When ZrGe2O6 (P-31m, trigonal) is calculated with G0W0+BSE, the Eb^exc of the direct-exciton ground state is 0.614 eV, the E_opt (first bright exciton) is 5.245 eV and the index of refraction at 589 nm (excitons included) is 2.122.

We ran HSE06 on RaMgAsH (P3m1, trigonal) and found that its lowest optical-branch frequency at the BZ center (negative for an imaginary mode) is 86.64 cm^-1.

When Ba2AuN (R-3m, rhombohedral) is calculated with GGA-PBEsol, the calculated minimum direct energy gap is 0.521 eV.

When L1₂-ordered Pt3Ag is calculated with HSE06, the lowest optical-branch frequency at the BZ center (negative for an imaginary mode) is 124.2 cm^-1.

We ran LDA on Ni2Ge (P63/mmc, hexagonal) (remark: without LO-TO splitting) and found that its ω_max(Γ) is 307 cm^-1.

When Al4AsS3 (I4/mmm, tetragonal) ([001] axis strained by +3.6%, remaining dimensions unchanged) is calculated with TM, the density of states within about 0.2 eV of the Fermi energy is 0.325 states/eV per atom, the elastic strain energy is 9.382 meV per atom and the applied uniaxial stress (σ > 0 for tension) is 4.619 GPa.

We ran r²SCAN on Ga3Al2AsSb4 (R3m, rhombohedral) (uniaxial strain ∥ [0001]: -1.6%) and found that its lowest optical-branch frequency at the BZ center (negative for an imaginary mode) is 35.44 cm^-1.

When Y2ScIn2 (Immm, orthorhombic) is calculated with LDA (VWN), the density of states within about 0.2 eV of the Fermi energy is 1.119 states/eV per atom.

We ran optB88-vdW on Ti2NbPd (Cmmm) and found that its density of states within about 0.4 eV of the Fermi energy is 1.022 states/eV per atom.

We ran r2SCAN+rVV10 on MgLaPt2Al2 (P-3m1) and found that its volume per atom is 19.6 A^3/atom.

When Ta6Nb (R-3) is calculated with MACE-MPA-0 (machine-learned potential) (remark: without LO-TO splitting), the ω_max(Γ) is 154 cm^-1.

When CrRh4 (I4/m) is calculated with WC, the volume per atom is 13.4 A^3/atom.